Computed values

[DD-r2SCAN] α-Al2O3 [R-3c], interstitial Cu, net spin 1 μB at charge 0 and 0 μB at charge -1, in a metastable form at charge 0 (remark: one charge is never the lowest (negative U); such values missed their lab check): vertical emission energy if radiative (electron capture at charge 0) = 0.12 eV, vertical photoionization energy (electron release from charge -1) = 4.81 eV, vertical emission energy if radiative (hole capture at charge -1) = 5.34 eV, vertical photoionization energy (hole release from charge 0) = 10.03 eV
[LAK on r2SCAN geometries] amorphous InGaZnO_x (In/Ga/Zn molar ratio 4/2/3), Zn atom (with a share of the trapped electrons; neighbours O at 1.86, 2.00 and 2.21 Å; nearest metal In at 2.60 Å; 1.64 Å from the defect) at an O vacancy with one H 3.7 Å away (charge -1; as H on metal; the missing O was bonded to 1 In, 1 Ga and 2 Zn; the metals nearest to the vacant site are Zn at 1.6 Å, In at 2.0 Å, In at 2.2 Å, Zn at 2.3 Å and Ga at 3.0 Å) (remark: such values missed their lab check; a learned potential made the glass; it may ionize in a larger cell; metals trap two of the electrons, and in HSE06 such forms are almost never as stable as charge +1; the sign means little, as η is near 1): quadrupole coupling C_Q of ⁶⁷Zn = -26.5 MHz, field-gradient asymmetry η = 0.94
[HSE06 hybrid DFT] wurtzite AlN [P63mc], interstitial N, net spin 2 μB at charge +1 and 1 μB at charge 0 (remark: such barriers missed their lab check, and real ones can be far lower): Marcus capture barrier (electron capture at charge +1) = 0.88 eV, classical capture barrier from the configuration-coordinate curves (hole capture at charge 0) = 0.22 eV, Marcus capture barrier (hole capture at charge 0) = 0.18 eV
[r2SCAN with semicore states] amorphous ternary oxide containing indium and gallium in a mole ratio of 3 to 1, In atom (bonded to 5 O at 2.06 to 2.25 Å), quenched structure 6, no defects (remark: such values missed their lab check, which had only other elements; a learned potential made the glass): quadrupole coupling C_Q of ¹¹⁵In = 254 MHz
[PBEsol on r2SCAN geometries] NbN (niobium nitride) [No. 187], vacancy-assisted Au migration, substitutional on the Nb site, paired with V_Nb (remark: the same calculation in r2SCAN missed its lab check): activation energy of diffusion at a fixed vacancy concentration = 2.20 eV
[TASK] interstitial oxygen near the interface between amorphous HfO2 and the underlying amorphous In2O3, 6.8 Å from interface 1 in a-In2O3, coordinated by 1 In and 2 O in the +2 charge state and by 4 In in the -2 charge state (remark: one site in one model; shallow levels aren't counted; includes a wider rearrangement of the stack; the defect moves or rebonds away from this site; its depth differs with its charge): stable charge with the Fermi level at the VBM of amorphous In2O3 = 2 e, stable charge with the Fermi level at the CBM of amorphous In2O3 = -2 e
[optB88-vdW//rev-vdW-DF2] dissociation of adsorbed SiH2Cl2 into SiH2Cl* and Cl* on Si-terminated NbSi2(10-12) bearing 3.9 N(CH3)2 per nm², slab area 1.53 × 10⁻¹⁴ cm² per cell (remark: the same calculation in rev-vdW-DF2 missed its lab check on clean surfaces' barriers; the surface itself rearranges; the barrier may be far too high, as the path may not begin at the reactant's lowest pose; the layer rearranges into a higher form than its reference, and a lower one may exist; getting through the layer probably has a higher barrier; the saddle is mainly another motion than the bond's breaking; further bonds break past the saddle): reverse activation barrier from the separately adsorbed products = 1.36 eV
[r2SCAN+rVV10] a 5-atom In cluster on W(110), with half a layer of O in threefold hollows (2×1), lowest form found, unreacted with the surface (remark: this method missed its lab check; a larger cell may hold a lower, longer shape; the flat form isn't level): binding energy per atom against isolated adatoms (positive if bound) = 0.03 eV, energy to detach one atom as an isolated adatom = -0.08 eV, binding energy per atom against free atoms (positive if bound) = 2.78 eV, energy to split into adsorbed clusters of 3 and 2 atoms = -0.26 eV
[HSE06 hybrid DFT] zinc blende Si0.5Ge0.5, Ni at the Si position (Ni_Si), an ordered alloy, charge +1, spin 1/2, about C3v symmetry, nucleus: Ni with 4 Ge at 2.31 to 2.35 Å, part of the defect and with the most spin (remark: transition-metal guests' couplings missed their lab check; sensitive to the k-mesh; much of the isotropic part may be the PAW potential's error; rough, as it's sensitive to the k-mesh; the orbital term is left out, and may be large): principal ⁶¹Ni hyperfine value (smallest in size) = -20.9 MHz, principal ⁶¹Ni hyperfine value (middle in size) = 58.9 MHz, principal ⁶¹Ni hyperfine value (largest in size) = 58.9 MHz, core-polarization part of the isotropic ⁶¹Ni hyperfine coupling = 51.6 MHz
[optB88-vdW//rev-vdW-DF2] the reaction N2O* → N2* + O* on Rh(111) precovered with 1.9 (EtCp) per nm², 1.57 nm² cell (remark: the same calculation in rev-vdW-DF2 missed its lab check on clean surfaces' barriers; no saddle was found on the path; the clean surface's cell may differ in width): energy of the proposed path's top less that on the clean surface, both relative to the gas = -0.47 eV
[rev-vdW-DF2] isolated chlorine adatom on an unsupported 2H-WTe2 monolayer (remark: not checked against measurements): binding energy of the free neutral atom to the sheet (positive if bound) = 1.59 eV
[LAK on r2SCAN geometries] amorphous ternary oxide containing indium and zinc in a mole ratio of 5 to 1, O atom (bonded to 3 In; to 4 In without the defect; 2.78 Å from the defect) at an O vacancy holding two H (charge 0; as two H on metals; the missing O was bonded to 2 In and 1 Zn; nearest metals Zn at 2.0 Å, In at 2.2 Å, In at 2.5 Å, Zn at 2.7 Å and In at 3.5 Å) (remark: such values missed their lab check; a learned potential made the glass; includes a lasting rearrangement of the glass): quadrupole coupling C_Q of ¹⁷O = 3.28 MHz